compound  symmetry  case  theory  remark  result
antiperovskite Sc3AlC  Pm-3m, no. 221  -  PBEsol  -  bulk modulus 106 GPa
Ag2HgGeTe3S  Cm, no. 8  (010)-oriented surface  the study of adsorption in HSE06 (starting from r2SCAN+rVV10's structures)  at this coverage  adsorption energy of H by HSE06 0.77 eV